{"formula": "monoclinic C₁₀Br₈", "sg": "P2₁/c, no. 14", "xc": "rVV10", "remark": "doubtful: it relaxed to a cell whose proportions differ from the given one's by over 8%", "calculated Eg (direct) [eV]": 1.651}
{"formula": "CsNa2P", "sg": "R3m", "xc": "HSE06", "calculated Eg (direct) [eV]": 0.666}
{"formula": "monoclinic LiIn₂GaI₄ (lithium indium gallium iodide)", "sg": "P2/m, no. 10", "xc": "r2SCAN", "calculated Eg (direct) [eV]": 1.391}
{"formula": "triclinic C₁₀H₁₂O₈", "sg": "P1̄, no. 2", "case": "at 1 GPa", "xc": "r2SCAN+D3(BJ)", "calculated Eg (direct) [eV]": 3.274}
{"formula": "triclinic Hg₆TeSe₅", "sg": "P1, no. 1", "case": "on the lattice of Cd6TeSe5", "xc": "HSE06", "calculated Eg (direct) [eV]": 1.000}
{"formula": "orthorhombic In₃GaP₃As", "sg": "Amm2, no. 38", "xc": "HSE06", "calculated Eg (direct) [eV]": 0.962}
{"formula": "trigonal Pb₃SnCd₂S₆ (lead tin cadmium sulfide)", "sg": "P3̄m1, no. 164", "xc": "HSE06", "calculated Eg (direct) [eV]": 0.960}
{"formula": "Y3ScO6", "sg": "R-3", "xc": "PBEsol", "calculated Eg (direct) [eV]": 4.597}